{"compound": "C3≡Si• dangling bond near the SiO₂/4H-SiC(1-100) interface", "system": "0.4 Å from interface 2, 4H-SiC side", "method": "HISS", "remark": "one site in one model; shallow levels aren't counted; a nearby site is lower; a lower state of another sort isn't counted", "stable charge with the Fermi level at the VBM of 4H-SiC [e]": 1, "stable charge with the Fermi level at the CBM of 4H-SiC [e]": -1}